Relaxed structures from a DFT study of these cases:
- N on O's site with added H near the interface of amorphous SiO2 on amorphous InGaZnO4 (model 2)
- N on O's site near the interface of amorphous SiO2 on amorphous InGaZnO4 (model 2)

They can include metastable forms and reference structures, such as a clean host or a free molecule. Learned potentials proposed many of the starting structures, and made any amorphous part.

A periodic cell (Ga20HIn20NO149Si35Zn20, charge +6), relaxed in HSE06:
246
Lattice="11 0 0 0 11 0 0 0 26.7144" pbc="T T T"
O 1.26 6.836 0
Zn 8.761 1.054 0.064
O 6.978 3.661 0.193
O 3.498 8.923 0.17
Zn 10.552 3.247 0.339
In 10.853 9.149 0.328
Zn 5.572 10.92 0.34
O 6.601 9.367 0.798
O 6.666 6.77 0.873
Ga 2.566 10.371 1.063
Zn 2.694 7.46 1.314
O 9.507 10.728 1.292
Zn 0.403 5.712 1.369
Zn 2.365 2.589 1.522
N 6.798 3.428 1.478
O 4.247 0.096 1.634
O 9.222 2.409 1.604
O 5.947 2.673 1.802
O 0.78 3.835 1.757
O 4.012 6.112 1.779
O 9.641 8.192 1.794
O 1.69 0.815 1.932
O 9.238 5.515 1.933
O 1.416 9.076 1.931
Zn 10.693 1.071 2.138
In 8.093 9.575 2.292
In 5.584 7.11 2.657
O 1.437 6.58 2.823
In 8.583 3.753 3.026
Ga 9.216 6.983 3.114
H 6.047 4.293 3.229
O 2.95 3.313 3.257
Ga 4.876 10.42 3.279
O 4.377 8.688 3.354
In 3.068 5.408 3.474
O 7.516 7.799 3.47
O 6.75 10.685 3.573
O 6.741 4.768 3.695
Ga 0.949 8.256 3.678
Zn 1.905 0.398 3.868
O 0.334 1.614 3.95
In 0.786 3.587 3.931
O 3.795 0.405 4.444
O 10.408 7.37 4.443
O 9.889 4.207 4.477
O 4.649 6.37 4.475
Zn 4.002 2.323 4.65
O 0.638 10.013 4.591
Zn 10.278 0.479 5.112
O 8.718 1.611 5.107
Ga 7.384 0.378 5.271
O 1.714 4.979 5.267
O 1.983 7.986 5.305
Zn 6.955 8.457 5.281
Ga 5.88 5.178 5.425
Ga 3.854 7.851 5.442
O 4.514 3.934 5.583
O 8.246 9.786 5.911
O 5.168 9.108 5.971
O 6 1.252 6.071
O 2.558 2.216 6.205
In 0.27 6.485 6.226
O 6.633 6.746 6.212
In 9.266 3.459 6.383
O 7.215 4.245 6.386
Ga 1.116 9.624 6.412
Ga 2.868 4.074 6.452
In 4.417 0.026 6.621
O 0.075 0.335 6.899
O 9.602 5.485 6.969
O 3.949 6.799 7.021
O 2.667 10.09 7.236
Ga 7.852 5.893 7.339
O 10.879 8.521 7.311
Ga 1.212 1.731 7.383
Zn 6.468 2.687 7.395
O 0.091 3.192 7.423
Ga 9.01 9.026 7.539
Zn 5.568 7.722 7.679
Zn 9.549 0.886 8.108
O 8.363 2.435 8.082
O 2.84 4.368 8.213
O 1.054 6.245 8.193
O 8.191 7.559 8.237
Ga 2.989 6.303 8.519
O 4.534 0.663 8.62
O 8.711 10.311 8.749
Zn 0.383 4.517 8.926
Zn 3.516 2.645 8.975
O 5.521 3.186 8.97
O 7.314 5.324 9.048
O 1.851 1.548 9.067
O 5.467 8.863 9.122
Ga 0.632 8.018 9.221
In 3.564 9.822 9.27
O 2.51 7.96 9.384
O 4.368 6.061 9.829
Ga 8.691 2.859 9.909
Ga 5.746 4.764 9.938
Ga 8.781 6.257 9.86
O 10.058 1.53 9.991
O 0.535 9.74 10.056
O 9.615 4.48 10.176
O 10.271 7.301 10.178
Zn 9.782 10.482 10.402
In 5.455 1.413 10.455
Ga 0.799 1.925 10.52
In 6.863 8.852 10.63
O 1.128 3.768 10.804
O 3.89 2.711 10.895
O 7.424 2.214 11.069
O 3.498 10.598 11.158
O 7.894 7.069 11.252
Ga 3.946 6.992 11.417
O 6.102 10.692 11.374
Ga 2.801 3.841 11.746
O 6.002 4.789 11.74
O 8.615 9.668 11.69
In 1.599 10.072 11.805
Zn 10.631 4.59 12.017
O 0.895 1.068 12.106
O 5.448 7.93 12.083
O 3.134 5.582 12.318
O 2.8 8.198 12.263
In 9.672 7.905 12.363
Zn 6.952 3.369 12.685
O 10.89 6.301 12.712
In 7.471 0.256 12.775
In 6.807 6.32 12.947
In 4.346 9.68 12.917
Zn 1.544 6.997 13.224
O 0.362 9.012 13.298
O 2.558 3.346 13.472
O 8.146 4.677 13.534
O 6.153 1.891 13.566
O 10.388 3.441 13.643
O 2.463 10.424 13.838
O 9.051 0.709 13.866
O 8.26 7.496 13.927
In 0.937 2.035 13.951
O 5.731 10.53 14.188
In 3.47 4.943 14.4
O 5.294 6.104 14.452
Si 1.152 9.788 14.533
Si 9.213 4.06 14.623
Si 5.625 1.034 14.861
O 0.184 0.001 15.019
O 2.198 6.44 15.069
Si 9.542 10.966 15.194
O 4.143 1.435 15.337
O 8.903 9.509 15.32
O 8.354 2.975 15.442
Si 8.206 8.074 15.448
O 4.056 8.152 15.612
O 1.629 2.358 15.782
O 9.848 5.031 15.756
Si 5.313 7.127 15.754
O 6.631 8.018 15.834
O 1.459 8.829 15.767
O 6.637 1.162 16.11
Si 2.551 7.687 16.071
O 3.83 3.867 16.245
Si 3.128 2.29 16.259
O 9.223 0.764 16.543
Si 8.037 1.851 16.553
O 8.991 7.286 16.586
O 5.052 6.115 16.98
Si 9.361 5.808 17.104
Si 4.598 4.661 17.506
O 2.552 7.403 17.633
O 3.105 1.811 17.78
O 8.064 5.097 17.751
O 5.842 3.783 17.947
O 8.024 2.458 18.036
O 10.448 5.959 18.273
O 0.672 0.689 18.525
Si 7.365 3.85 18.488
O 3.554 4.804 18.694
Si 1.958 1.655 18.905
Si 2.459 7.858 19.182
O 1.369 3.089 19.351
O 2.855 9.402 19.403
O 9.769 9.665 19.354
Si 10.76 10.942 19.648
O 0.979 7.527 19.689
Si 10.792 6.453 19.775
O 2.797 0.962 20.119
O 7.406 3.97 20.095
O 3.446 7.004 20.108
Si 3.725 5.435 20.181
O 9.801 1.005 20.441
O 0.176 5.116 20.621
O 5.247 5.372 20.647
O 9.63 7.296 20.552
Si 2.442 10.452 20.562
Si 1.268 3.926 20.721
Si 9.226 8.856 20.682
O 0.849 10.396 20.733
O 2.695 4.606 21.111
O 7.638 8.868 21.08
Si 6.397 4.453 21.245
Si 9.277 0.456 21.867
O 0.918 2.83 21.875
O 5.605 3.175 21.884
O 9.712 9.848 21.954
O 3.095 10.13 21.995
O 7.664 0.367 22.062
O 7.18 5.336 22.334
Si 7.19 9.819 22.324
O 5.606 9.648 22.456
O 9.907 1.428 23.006
Si 4.309 10.414 22.969
O 4.67 0.973 23.145
Si 0.341 2.145 23.177
Si 5.032 2.519 23.197
O 9.485 4.749 23.415
Si 8.156 5.685 23.533
O 8.846 7.172 23.562
O 3.686 3.205 23.876
O 7.765 9.5 23.853
O 1.244 1.032 23.989
O 6.244 2.753 24.308
O 0.366 3.311 24.335
O 0.811 5.908 24.27
Si 10.689 4.76 24.443
Si 8.828 8.482 24.493
O 3.915 9.874 24.474
O 3.027 7.298 24.825
O 7.427 5.398 24.942
O 10.175 9.064 25.137
Si 3.237 3.325 25.402
Si 1.958 6.22 25.355
Si 3.919 8.533 25.354
O 5.466 8.038 25.474
Si 1.081 1.034 25.586
O 2.677 4.79 25.771
Si 6.083 2.583 25.857
O 8.108 7.908 25.922
O 10.171 4.858 26.041
O 2.205 2.21 26.126
O 10.635 1.506 26.195
O 4.564 2.901 26.308
O 1.418 10.602 26.279
O 6.798 1.204 26.36
Si 6.622 8.03 26.557
In 8.346 5.769 26.677

A periodic cell (Ga20HIn20NO149Si35Zn20, charge +6), relaxed in HSE06:
246
Lattice="11 0 0 0 11 0 0 0 26.7144" pbc="T T T"
In 8.657 5.921 0.101
O 3.526 8.915 0.098
Zn 9.265 0.863 0.236
In 10.888 8.846 0.208
Zn 4.987 10.387 0.297
O 6.956 2.852 0.402
Zn 10.518 3.329 0.531
O 6.405 9.178 0.701
O 6.74 6.607 0.75
Ga 2.284 10.447 1.209
Zn 1.016 5.789 1.252
O 9.522 7.65 1.357
O 9.517 10.439 1.45
Zn 2.352 2.589 1.58
O 9.383 2.256 1.702
N 6.676 2.618 1.707
Zn 3.255 7.729 1.744
O 0.884 3.975 1.81
O 4.158 6.008 1.754
O 3.988 10.939 1.792
O 5.633 2.139 1.936
O 1.239 9.077 1.894
O 1.516 0.902 2.072
O 9.012 5.152 2.074
In 7.952 9.275 2.102
Zn 10.594 0.944 2.504
In 6.015 6.226 2.621
O 1.739 6.687 2.806
Ga 9.317 6.711 3.013
O 2.97 3.248 3.317
In 8.425 3.391 3.27
O 7.622 7.616 3.348
Ga 4.684 10.24 3.387
In 3.194 5.32 3.483
O 3.781 8.665 3.484
O 6.566 10.371 3.486
O 6.666 4.529 3.628
Ga 1.055 8.283 3.686
In 0.732 3.635 3.957
Zn 1.922 0.536 4.055
O 0.343 1.657 4.233
O 10.5 7.308 4.262
O 4.724 6.344 4.425
O 3.81 0.435 4.53
O 8.57 1.468 4.455
Zn 4.182 2.337 4.631
O 9.845 4.149 4.589
O 0.684 10.021 4.593
Ga 7.274 0.316 5.001
Zn 10.109 0.387 5.137
Zn 7.068 8.417 5.131
O 1.754 4.973 5.267
Ga 6.021 5.059 5.322
Ga 3.891 7.842 5.332
O 1.931 7.949 5.423
O 4.58 3.919 5.642
O 8.369 9.892 5.71
O 5.239 9.167 5.825
O 6.762 6.672 5.928
O 6.068 1.238 6.026
In 0.339 6.576 6.196
O 2.656 2.179 6.289
Ga 2.908 4.04 6.425
O 7.312 4.226 6.434
Ga 1.131 9.61 6.407
In 4.439 0.049 6.63
In 9.382 3.718 6.589
O 0.042 0.38 6.878
O 4.099 6.984 7.015
O 9.635 5.735 7.051
Ga 7.843 6.094 7.306
O 10.831 8.56 7.278
O 2.658 10.12 7.273
Ga 1.232 1.725 7.362
Zn 6.551 2.673 7.389
Ga 8.991 9.133 7.422
O 0.222 3.286 7.461
Zn 5.741 7.99 7.559
O 7.777 7.892 7.906
Zn 9.603 0.93 8.124
O 8.458 2.49 8.127
O 2.909 4.414 8.192
O 1.202 6.343 8.158
Ga 3.154 6.416 8.464
O 4.536 0.72 8.617
O 8.722 10.366 8.696
Zn 3.592 2.63 8.918
Zn 0.917 4.5 8.871
O 5.628 3.184 8.993
O 7.362 5.476 9.009
O 1.851 1.589 9.066
O 5.386 8.94 9.147
Ga 0.648 7.93 9.256
In 3.511 9.873 9.284
O 2.582 7.914 9.567
O 4.423 6.054 9.819
Ga 5.807 4.797 9.905
O 10.094 1.478 10.03
Ga 8.693 2.741 10.017
O 10.126 7.277 9.979
Ga 8.797 6.04 10.069
O 0.55 9.644 10.092
Zn 9.79 10.401 10.334
In 5.405 1.393 10.512
Ga 0.82 1.966 10.531
O 9.419 4.35 10.532
In 6.819 8.832 10.615
O 1.143 3.829 10.77
O 3.883 2.761 10.858
O 7.418 2.062 11.145
O 3.458 10.688 11.157
Ga 3.856 7.099 11.318
O 7.897 7.076 11.304
O 6.038 10.653 11.432
Ga 2.829 3.917 11.722
O 6.104 4.769 11.704
O 8.594 9.677 11.656
In 1.582 10.119 11.843
O 5.411 7.931 12.045
O 0.91 1.132 12.128
Zn 10.615 4.59 12.122
O 3.135 5.662 12.283
O 2.797 8.29 12.328
In 9.624 7.959 12.414
O 10.921 6.39 12.576
In 7.479 0.295 12.733
Zn 7 3.374 12.706
In 4.361 9.73 12.902
In 6.766 6.332 12.957
Zn 1.529 7.081 13.248
O 0.336 9.063 13.342
O 2.549 3.43 13.448
O 6.173 1.912 13.58
O 8.132 4.685 13.62
O 10.398 3.463 13.73
O 9.007 0.706 13.91
O 2.435 10.503 13.865
In 0.98 2.067 13.987
O 8.247 7.491 13.966
O 5.713 10.555 14.217
In 3.45 5.022 14.393
O 5.274 6.171 14.468
Si 1.137 9.854 14.567
Si 9.207 4.074 14.701
Si 5.632 1.06 14.869
O 0.17 0.071 15.055
O 2.169 6.502 15.09
Si 9.525 10.977 15.231
O 4.148 1.507 15.303
O 8.976 9.48 15.348
O 8.379 2.992 15.548
Si 8.192 8.089 15.481
O 4.033 8.204 15.643
O 1.676 2.475 15.8
O 9.857 5.074 15.801
Si 5.306 7.203 15.767
O 6.607 8.118 15.82
O 1.444 8.893 15.802
O 6.61 1.196 16.146
Si 2.53 7.745 16.103
O 3.9 3.944 16.241
Si 3.182 2.377 16.253
O 9.18 0.737 16.596
Si 8.014 1.848 16.624
O 8.887 7.271 16.655
O 5.103 6.193 17.005
Si 9.402 5.836 17.166
Si 4.667 4.728 17.512
O 2.54 7.467 17.668
O 3.189 1.873 17.766
O 8.22 5.059 17.935
O 5.918 3.869 17.966
O 7.998 2.421 18.123
O 10.572 6.089 18.238
O 0.75 0.752 18.48
Si 7.412 3.84 18.593
O 3.625 4.847 18.706
Si 2.027 1.723 18.873
Si 2.521 7.905 19.226
O 1.43 3.162 19.295
O 9.867 9.715 19.27
O 2.913 9.45 19.458
Si 10.821 0.011 19.59
Si 10.85 6.501 19.779
O 1.076 7.538 19.808
O 2.858 1.034 20.095
O 3.571 7.06 20.089
O 7.396 3.932 20.207
Si 3.777 5.481 20.192
O 9.844 1.059 20.376
O 9.659 7.354 20.494
O 0.164 5.124 20.594
Si 9.271 8.919 20.584
Si 2.48 10.541 20.567
Si 1.295 3.968 20.682
O 5.271 5.365 20.732
O 0.888 10.491 20.71
O 7.667 8.981 20.907
O 2.693 4.694 21.096
Si 6.388 4.427 21.354
Si 9.35 0.505 21.812
O 1 2.812 21.792
O 9.742 9.886 21.874
O 7.735 0.45 22.004
O 5.563 3.146 21.968
O 3.084 10.296 22.044
O 5.619 9.817 22.244
Si 7.22 9.902 22.17
O 7.101 5.255 22.529
O 10.025 1.43 22.96
Si 4.359 10.465 22.953
Si 0.454 2.16 23.127
Si 4.999 2.595 23.322
O 4.741 0.999 23.389
O 9.443 4.644 23.457
O 8.819 7.122 23.556
Si 8.156 5.622 23.669
O 7.725 9.483 23.684
O 1.363 1.077 23.981
O 3.631 3.266 23.962
O 0.665 5.993 24.13
O 0.52 3.368 24.232
Si 10.695 4.724 24.422
Si 8.757 8.489 24.41
O 4.081 9.803 24.433
O 6.147 2.884 24.487
O 2.857 7.409 24.618
H 5.378 0.698 25.002
O 10.09 9.117 25.07
O 7.597 5.386 25.159
Si 1.781 6.38 25.206
Si 3.886 8.443 25.272
O 5.335 7.727 25.405
Si 3.122 3.531 25.46
Si 1.151 1.112 25.575
O 2.466 4.97 25.74
O 7.989 8.004 25.806
O 5.55 0.923 25.951
Si 5.734 2.585 25.982
O 10.319 4.821 26.045
O 10.708 1.658 26.093
O 2.233 2.299 26.179
O 1.444 10.682 26.284
Si 6.529 7.84 26.448
O 4.436 3.39 26.462
O 1.122 7.044 26.549

A periodic cell (Ga20HIn20NO149Si35Zn20, charge +6), relaxed in HSE06:
246
Lattice="11 0 0 0 11 0 0 0 26.7144" pbc="T T T"
H 6.235 5.929 0.008
O 3.433 8.903 0.113
Zn 8.703 1.005 0.199
O 6.802 3.546 0.339
In 10.798 9.178 0.266
Zn 10.428 3.221 0.365
O 6.615 6.633 0.565
Zn 5.515 10.89 0.742
O 6.467 9.191 0.898
Ga 2.467 10.293 1.115
O 9.435 7.893 1.342
Zn 0.678 5.627 1.366
Zn 2.84 7.457 1.371
O 9.461 10.621 1.417
Zn 2.327 2.534 1.48
N 6.656 3.292 1.629
O 9.175 2.357 1.669
O 0.753 3.759 1.729
O 4.209 6.105 1.788
O 1.24 9.028 1.842
O 1.631 0.787 1.936
O 9.285 5.434 1.941
O 4.131 10.774 1.918
O 5.815 2.53 1.964
Zn 10.648 1.054 2.23
In 7.994 9.509 2.333
In 5.953 6.549 2.711
O 1.634 6.535 2.822
In 8.472 3.799 3.032
Ga 9.37 6.96 3.009
O 2.98 3.31 3.156
O 7.604 7.722 3.409
In 3.225 5.371 3.525
O 3.31 8.707 3.63
O 6.641 10.544 3.597
O 6.813 4.919 3.676
Ga 1.265 8.3 3.708
Ga 4.625 10.086 3.676
Zn 1.925 0.441 3.891
In 0.778 3.605 3.88
O 0.352 1.625 4.011
O 10.537 7.429 4.276
Zn 4.234 2.384 4.372
O 3.763 0.545 4.491
O 9.869 4.113 4.454
O 4.725 6.484 4.488
O 0.748 10.02 4.658
Zn 10.329 0.416 5.148
O 8.722 1.44 5.203
O 1.757 4.886 5.25
Ga 7.327 0.253 5.291
O 4.51 3.97 5.422
Ga 5.976 5.141 5.357
Zn 6.861 8.364 5.351
O 5.082 9.281 5.449
Ga 3.745 7.899 5.451
O 1.816 7.854 5.566
O 8.17 9.658 5.965
O 6.006 1.246 6.08
In 0.285 6.507 6.212
In 9.306 3.39 6.35
O 6.601 6.696 6.319
O 2.694 2.091 6.413
Ga 2.912 3.963 6.409
O 7.254 4.19 6.375
Ga 1.119 9.572 6.488
In 4.219 0.315 6.623
O 9.65 5.455 6.904
O 0.094 0.308 6.969
O 3.934 6.947 7.05
Ga 7.906 5.825 7.333
O 2.735 9.988 7.265
Zn 6.524 2.635 7.409
O 0.132 3.205 7.422
O 10.85 8.514 7.395
Ga 1.198 1.717 7.465
Ga 8.99 8.982 7.579
Zn 5.575 7.347 8.019
Zn 9.517 0.836 8.121
O 8.407 2.43 8.094
O 2.93 4.378 8.15
O 1.07 6.262 8.25
O 8.261 7.47 8.281
Ga 2.989 6.266 8.481
O 4.525 0.693 8.653
O 8.689 10.268 8.798
Zn 0.334 4.538 8.933
Zn 3.521 2.646 8.978
O 5.561 3.157 8.972
O 7.334 5.293 9.047
O 5.567 8.903 9.036
O 1.854 1.552 9.138
Ga 0.668 7.969 9.301
In 3.658 9.802 9.255
O 2.611 7.847 9.593
O 4.532 6.126 9.68
Ga 8.713 2.862 9.921
Ga 8.779 6.29 9.871
O 10.066 1.518 10.005
Ga 5.776 4.726 9.951
O 0.589 9.711 10.063
O 9.621 4.497 10.179
O 10.3 7.28 10.263
Zn 9.832 10.457 10.404
In 5.46 1.451 10.479
Ga 0.786 1.958 10.559
In 6.887 8.918 10.623
O 1.116 3.804 10.802
O 3.914 2.784 10.889
O 7.45 2.242 11.092
O 3.533 10.58 11.148
O 7.882 7.111 11.249
Ga 3.834 7.123 11.256
O 6.13 10.739 11.372
Ga 2.799 3.906 11.718
O 6.01 4.793 11.748
O 8.64 9.702 11.707
In 1.627 10.11 11.822
Zn 10.636 4.643 12.031
O 5.395 7.974 11.984
O 0.91 1.103 12.137
O 3.146 5.66 12.195
O 2.783 8.258 12.347
In 9.661 7.932 12.403
Zn 6.987 3.41 12.709
In 7.504 0.311 12.762
O 10.872 6.329 12.794
In 6.755 6.378 12.91
In 4.349 9.689 12.949
Zn 1.523 7.062 13.251
O 0.343 9.079 13.314
O 2.545 3.448 13.452
O 6.178 1.923 13.56
O 10.37 3.474 13.647
O 8.137 4.74 13.557
O 9.054 0.76 13.893
O 8.201 7.558 13.925
O 2.458 10.485 13.863
In 0.94 2.095 13.964
O 5.734 10.569 14.194
In 3.489 5.028 14.353
O 5.285 6.194 14.452
Si 1.143 9.845 14.549
Si 9.206 4.109 14.634
Si 5.635 1.077 14.854
O 0.183 0.058 15.057
O 2.203 6.481 15.069
Si 9.539 0.013 15.22
O 4.149 1.509 15.296
O 8.915 9.546 15.332
O 8.351 3.031 15.473
Si 8.184 8.126 15.452
O 4.038 8.213 15.64
O 1.653 2.456 15.775
O 9.86 5.072 15.763
Si 5.306 7.201 15.771
O 1.442 8.866 15.774
O 6.613 8.104 15.855
O 6.623 1.222 16.123
Si 2.534 7.726 16.082
Si 3.158 2.373 16.232
O 3.872 3.941 16.228
O 9.2 0.805 16.569
Si 8.023 1.906 16.581
O 8.959 7.312 16.579
O 5.065 6.182 16.994
Si 9.389 5.855 17.109
Si 4.628 4.718 17.507
O 2.522 7.408 17.638
O 3.141 1.877 17.748
O 8.141 5.138 17.838
O 5.886 3.867 17.96
O 8.018 2.503 18.073
O 10.529 6.047 18.224
O 0.701 0.723 18.436
Si 7.393 3.906 18.547
O 3.601 4.818 18.716
Si 1.974 1.695 18.847
Si 2.489 7.86 19.191
O 9.792 9.683 19.237
O 1.367 3.116 19.314
O 2.862 9.414 19.376
Si 10.766 10.975 19.54
Si 10.813 6.47 19.759
O 1.04 7.502 19.772
O 2.805 0.991 20.056
O 3.527 7.027 20.083
O 7.406 4.036 20.162
Si 3.735 5.447 20.207
O 9.786 1.039 20.303
O 9.629 7.33 20.481
Si 2.43 10.489 20.503
O 0.118 5.1 20.588
Si 9.216 8.889 20.561
O 0.835 10.442 20.65
Si 1.239 3.934 20.693
O 5.215 5.337 20.789
O 7.616 8.899 20.924
O 2.642 4.654 21.097
Si 6.41 4.457 21.353
Si 9.225 0.497 21.718
O 0.913 2.814 21.837
O 9.675 9.894 21.828
O 7.605 0.405 21.854
O 3.058 10.194 21.948
O 5.704 3.136 21.998
Si 7.143 9.86 22.151
O 5.568 9.629 22.332
O 7.134 5.322 22.511
O 9.837 1.452 22.877
Si 4.293 10.395 22.91
Si 0.29 2.107 23.112
O 4.736 0.922 23.164
Si 5.089 2.461 23.278
O 9.509 4.815 23.432
O 8.822 7.248 23.52
Si 8.189 5.742 23.624
O 7.752 9.606 23.679
O 3.71 3.127 23.904
O 1.123 0.965 23.959
O 0.887 5.839 24.234
O 0.322 3.249 24.288
Si 10.738 4.726 24.424
Si 8.802 8.617 24.36
O 3.834 9.836 24.381
O 6.234 2.673 24.473
O 3.041 7.243 24.757
O 10.161 9.121 25.046
O 7.645 5.55 25.145
Si 2.018 6.15 25.334
Si 3.837 8.533 25.292
Si 3.197 3.224 25.409
O 5.397 8.041 25.375
Si 0.97 1 25.561
O 2.745 4.728 25.77
O 8.022 8.162 25.8
Si 5.997 2.427 26.007
O 10.305 4.844 26.035
O 2.084 2.183 26.086
O 10.524 1.459 26.198
O 1.362 10.593 26.274
O 4.447 2.701 26.383
Si 6.558 8.109 26.418
O 6.705 1.051 26.534
In 8.83 6.198 26.695
O 1.376 6.768 26.707

A periodic cell (Ga20HIn20NO149Si35Zn20, charge +4, net moment 2 μB), relaxed in HSE06:
246
Lattice="11 0 0 0 11 0 0 0 26.7144" pbc="T T T"
O 6.841 1.245 0.113
O 3.526 9.037 0.119
In 10.964 9.072 0.077
Zn 8.823 0.954 0.166
Zn 10.483 3.353 0.364
O 7.145 3.771 0.467
O 6.655 6.759 0.668
Zn 5.814 10.895 0.915
O 6.868 9.312 1.008
Ga 2.58 10.45 1.051
Zn 2.692 7.601 1.226
O 9.709 10.533 1.16
Zn 2.192 2.757 1.398
Zn 0.006 6.164 1.439
O 9.918 7.804 1.38
O 9.347 2.283 1.623
O 0.707 4.114 1.726
O 3.946 6.277 1.761
O 1.424 9.158 1.785
O 9.002 5.314 1.921
O 4.265 10.752 1.949
O 1.757 0.921 1.956
Zn 10.759 0.907 2.059
In 8.627 9.102 2.325
In 7.963 3.501 2.49
In 5.771 6.54 2.532
O 3.087 3.427 2.918
O 1.258 6.691 2.921
O 6.54 0.831 3.109
N 6.321 2.03 3.217
In 2.856 5.434 3.316
O 7.451 7.562 3.357
O 6.811 4.994 3.606
Ga 8.691 6.019 3.645
Ga 1.342 8.431 3.602
Ga 4.376 10.038 3.643
In 0.236 3.701 3.694
O 3.222 8.619 3.704
Zn 4.373 2.425 3.804
Zn 1.868 0.694 3.943
O 0.19 1.671 3.955
O 8.604 10.401 3.967
O 9.285 4.048 4.286
O 3.755 0.615 4.449
O 4.477 6.249 4.488
O 0.798 10.004 4.553
O 9.798 6.929 4.718
Zn 10.222 0.24 4.888
O 5.271 9.212 5.044
O 1.543 4.707 5.058
Zn 6.985 8.164 5.128
Ga 5.811 5.006 5.261
H 6.131 1.798 5.42
O 4.545 3.618 5.371
Ga 3.712 7.806 5.382
O 1.68 7.783 5.55
Ga 7.62 10.936 5.456
O 8.847 1.231 5.938
O 6.145 1.07 6.057
Ga 2.821 3.805 6.094
In 0.135 6.447 6.197
O 6.563 6.541 6.216
O 2.485 1.992 6.322
In 9.16 3.3 6.313
O 7.084 4.048 6.38
O 7.802 9.368 6.376
Ga 1.067 9.51 6.423
In 4.021 0.516 6.549
O 0.103 0.143 6.914
O 3.989 7.234 7.105
O 2.752 9.932 7.081
O 9.547 5.26 7.154
Ga 1.048 1.621 7.442
O -0.001 3.105 7.358
Ga 7.752 5.645 7.359
O 10.79 8.441 7.426
Zn 6.485 2.665 7.669
Ga 8.952 8.833 7.726
O 3.064 4.478 7.754
Zn 5.808 7.562 7.765
Zn 9.318 0.771 7.911
O 8.305 2.448 8.249
O 1.032 6.179 8.174
O 8.092 7.335 8.319
Ga 2.975 6.283 8.352
O 4.605 0.473 8.49
Zn 10.964 4.59 8.697
O 8.663 10.223 8.839
Zn 3.308 3.04 8.987
In 3.625 9.639 9.047
O 1.881 1.669 9.065
O 5.366 3.044 9.121
O 7.166 5.189 9.093
Ga 0.604 7.932 9.242
O 5.518 8.735 9.15
O 2.516 7.843 9.47
O 4.243 5.926 9.784
O 10.123 1.501 9.95
Ga 8.656 6.232 9.87
Ga 8.74 2.788 10.012
Ga 5.636 4.673 10.027
O 0.55 9.674 10.05
O 9.544 4.499 10.192
O 10.196 7.27 10.174
In 4.934 1.224 10.45
Zn 9.841 10.523 10.36
Ga 0.812 2.012 10.522
In 6.878 8.941 10.653
O 1.048 3.845 10.844
O 3.667 2.801 10.902
O 3.517 10.593 10.954
O 7.572 2.241 11.271
Ga 3.812 7.079 11.251
O 7.843 7.1 11.265
O 6.049 10.761 11.383
O 8.619 9.741 11.668
In 1.624 10.134 11.741
Ga 2.666 3.986 11.795
O 5.902 4.8 11.817
Zn 10.591 4.684 11.996
O 5.369 7.944 11.99
O 0.944 1.129 12.098
O 2.772 8.306 12.231
O 3.055 5.722 12.31
In 9.636 7.963 12.342
In 7.525 0.503 12.592
Zn 6.93 3.432 12.738
O 10.854 6.375 12.747
In 6.731 6.39 12.931
In 4.364 9.69 12.869
Zn 1.508 7.113 13.224
O 0.364 9.075 13.282
O 2.514 3.481 13.521
O 6.122 1.922 13.563
O 10.338 3.495 13.621
O 8.101 4.772 13.58
O 9.034 0.726 13.845
O 2.476 10.497 13.768
In 0.906 2.116 13.944
O 8.193 7.587 13.9
O 5.646 10.544 14.194
In 3.454 5.088 14.392
O 5.271 6.23 14.473
Si 1.166 9.879 14.485
Si 9.183 4.114 14.624
Si 5.598 1.041 14.835
O 0.193 0.093 14.965
O 2.179 6.572 15.076
Si 9.548 10.998 15.159
O 4.132 1.522 15.308
O 8.995 9.511 15.339
O 8.319 3.015 15.426
Si 8.194 8.128 15.432
O 4.05 8.263 15.651
O 1.619 2.438 15.772
O 9.868 5.037 15.77
Si 5.307 7.244 15.783
O 1.477 8.969 15.759
O 6.624 8.136 15.853
O 6.622 1.161 16.083
Si 2.539 7.808 16.09
Si 3.131 2.397 16.213
O 3.837 3.976 16.208
O 9.22 0.799 16.503
Si 8.014 1.865 16.519
O 8.927 7.269 16.551
O 5.05 6.218 17
Si 9.411 5.844 17.112
Si 4.635 4.732 17.477
O 2.528 7.509 17.648
O 3.134 1.943 17.739
O 5.919 3.873 17.823
O 8.205 5.093 17.87
O 8.013 2.447 18.009
O 10.564 6.129 18.194
O 0.71 0.779 18.444
Si 7.397 3.847 18.489
O 3.631 4.8 18.703
Si 1.975 1.759 18.846
Si 2.552 7.905 19.221
O 1.358 3.175 19.31
O 9.819 9.763 19.261
O 2.947 9.447 19.454
Si 10.806 0.035 19.579
Si 10.839 6.535 19.744
O 1.111 7.513 19.801
O 2.834 1.062 20.031
O 3.626 7.03 20.03
O 7.344 3.875 20.086
Si 3.758 5.442 20.193
O 9.86 1.109 20.366
O 9.666 7.41 20.447
Si 2.497 10.57 20.535
O 0.085 5.147 20.552
Si 9.253 8.965 20.595
O 0.902 10.479 20.647
Si 1.216 3.998 20.689
O 5.205 5.215 20.792
O 7.663 8.987 20.964
O 2.609 4.739 21.071
Si 6.497 4.455 21.324
Si 9.309 0.555 21.788
O 0.914 2.903 21.844
O 9.753 9.952 21.848
O 7.693 0.474 21.921
O 3.135 10.391 21.983
O 7.393 5.531 22.097
O 5.972 3.234 22.244
Si 7.2 9.934 22.215
O 5.614 9.761 22.314
O 9.929 1.497 22.947
Si 4.375 10.536 22.964
Si 0.351 2.228 23.168
O 4.86 1.04 23.282
O 9.609 4.951 23.346
Si 8.261 5.867 23.391
O 8.899 7.363 23.397
Si 5.331 2.547 23.517
O 7.777 9.641 23.729
O 1.282 1.139 23.965
O 3.972 3.29 24.088
O 0.338 3.378 24.318
O 0.956 5.915 24.304
Si 10.741 4.858 24.45
Si 8.849 8.629 24.387
O 3.885 9.877 24.361
O 6.432 2.673 24.721
O 7.426 5.561 24.718
O 3.205 7.295 24.876
O 10.231 9.236 24.912
Si 4.008 8.628 25.341
Si 2.086 6.253 25.404
O 5.591 8.337 25.503
Si 1.151 1.146 25.571
Si 3.451 3.405 25.589
O 8.175 8.057 25.806
O 2.807 4.85 25.887
O 10.138 4.938 26.002
O 2.302 2.298 26.124
O 10.728 1.605 26.223
O 1.522 10.713 26.223
Si 6.272 2.709 26.315
O 4.675 2.987 26.619
In 8.175 5.566 26.574
Si 6.762 8.157 26.561
O 1.317 6.927 26.681
